Computed values

rev-vdW-DF2 gives a sheet of TeSe₂ (R3̄m) (1-layer slab) an electron affinity χ of 5.27 eV.
GGA-PBEsol predicts that the (010) surface of Sc2InGa2N5 (C2/m) (9.0 Å film) has an electron affinity χ of 2.70 eV.
GGA-PBEsol predicts that the (010) surface of K5AuCl4 (C2/m) (6.7 Å film) has an electron affinity χ of 1.58 eV.
SCAN+rVV10 predicts that a (1 0 0) slab of CuHgSI (Pna2₁) (10.6 Å thick) has an electron affinity χ of 4.07 eV.
r²SCAN gives a (112̄0) slab of MgS₂ (R3̄m) (3.9 Å thick) an electron affinity χ of 3.79 eV.
r²SCAN+rVV10 predicts that a (0 1 0) slab of Cu₂ZnSiO₄ (C2/m) (7.0 Å thick) has an electron affinity χ of 3.67 eV.
r²SCAN predicts that a (1 0 0) slab of Cs₃AgF₄ (Immm) (8.1 Å thick) has an electron affinity χ of 0.70 eV.
HSE06+D3 predicts that a sheet of Al₂Te₅ (C2/m) (1-layer slab) has an electron affinity χ of 3.40 eV.
TASK predicts that a (112̄0) slab of NaLiBe₂As₂ (P3̄m1) (5.7 Å thick) has an electron affinity χ of 2.33 eV.
rev-vdW-DF2 gives a sheet of InSnCrF6 (P3) (1 layer) (remark: doubtful) an electron affinity χ of 5.32 eV.
LDA gives a sheet of Mo₅Se₉Te (Cm) (2 layers thick) (remark: doubtful) an electron affinity χ of 4.51 eV.
HSEsol gives a (0 0 1) slab of CaCoF₄ (I4₁/a) (5.5 Å thick) an electron affinity χ of 2.30 eV.
LDA predicts that a sheet of Pt₂STe₃ (C2/m) (1-layer slab) has an electron affinity χ of 4.40 eV.
vdW-DF-cx gives a sheet of AlTe (aluminum monotelluride) (C2/m) (1-layer slab) an electron affinity χ of 2.99 eV.
r²SCAN predicts that a (1 1 0) slab of InAlS₂ (C2/m) (5.1 Å thick) has an electron affinity χ of 2.66 eV.
LDA gives a (0 1 0) slab of Mg₂CdZnS₄ (Cm) (9.9 Å thick) an electron affinity χ of 4.06 eV.
GGA-PBEsol gives a (1 1 0) slab of Cs₂GeBr₆ (Fm3̄m) (15.1 Å thick) an electron affinity χ of 5.45 eV.
GGA-PBEsol gives a (0 1 0) slab of K₂BF₆ (Cm) (10.4 Å thick) an electron affinity χ of 6.75 eV.
rev-vdW-DF2 gives a sheet of Hf₃Zr₂S₈Te₂ an electron affinity χ of 5.24 eV.
r²SCAN predicts that a (1 0 0) slab of LaBS₃ (P2₁/m) (10.0 Å thick) has an electron affinity χ of 3.91 eV.
LDA predicts that the (010) surface of K2W2O7 (P21/c) (13.7 Å film) has an electron affinity χ of 3.80 eV.
HSE gives a (1 1 0) slab of Y₂NiF₈ (C2/m) (11.0 Å thick) an electron affinity χ of 1.55 eV.
r²SCAN predicts that a (0 1 0) slab of SnZnGe₂O₆ (C2/c) (10.2 Å thick) has an electron affinity χ of 3.73 eV.
r²SCAN gives a (0 1 0) slab of Cu₂TeSe₃ (Cc) (17.1 Å thick) an electron affinity χ of 4.58 eV.